Calculated properties

hydroxylated (-111) face of monoclinic-phase HfO2 bearing 2.3 terminal and 2.3 bridging OH groups per square nanometer, surface O atom (bonded to 3 Hf, and to Cl of the adsorbate; 1.1 Å below the adsorbate-free surface's top heavy atom) beside intact adsorbed ClF3, adsorbate coverage of 0.76 per nm² / r2SCAN on r2SCAN+rVV10 geometries (remark: partly dissociated, with a bond stretched by over 18%; at best metastable, as a reacted form is lower) / ground-state q_Bader(O) -1.07 e / final-state Bader charge of O, including the core-hole charge -0.70 e